Calculated properties

rev-vdW-DF2 predicts that the band of the C-C stretch of CH bonded to two C and Ru (the lower in wavenumber of 2 such; one mode per cell) at the reacting site after the step Si-H* + RuCp2 → Si-Ru(C5H5)* + CpH on Si(100)-(2×1), with one H on each dimer atom (1.2 nm² cell) (remark: the product may have lower forms) has a harmonic wavenumber of 1096 cm-1.

rev-vdW-DF2 gives HCOOH* on C₆H₆-precovered Mo(321), 1.2 C₆H₆ nm⁻² (lateral cell area: 1.67 nm²) a net Bader charge on the adsorbate of -0.84 e, a work function change on adsorption of 0.07 eV and a highest harmonic wavenumber of the adsorbate of 3352 cm-1.